{"formula": "NbV3Se2S6", "sg": "Pmm2, orthorhombic", "xc": "r2SCAN+rVV10", "density of electronic states at εF [per eV per atom]": 0.12}
{"formula": "Y5Co2Te", "sg": "I4/mcm, tetragonal", "xc": "r2SCAN", "electron occupation of the 4d subshell per yttrium atom": 2.2, "Y 4d-band center vs. EF (occupied states) [eV]": -1.60, "electron occupation of the 3d subshell per cobalt atom": 7.8, "Co 3d-band center vs. EF (occupied states) [eV]": -1.76, "electron occupation of the 5s subshell per tellurium atom": 1.6, "Te 5s-band center vs. EF (occupied states) [eV]": -12.56}
{"formula": "Sr6Bi2AsN", "sg": "P2_1/c, monoclinic", "xc": "r2SCAN+rVV10", "B0 [GPa]": 39}
{"formula": "FeCo3Ge", "sg": "Cmcm, orthorhombic", "xc": "r2SCAN", "Fe 3d PDOS at EF (states/eV/Fe atom)": 0.22, "Co 3d PDOS at EF (states/eV/Co atom)": 0.63, "Ge 4s PDOS at EF (states/eV/Ge atom)": 0.040, "Ge 4p PDOS at EF (states/eV/Ge atom)": 0.21}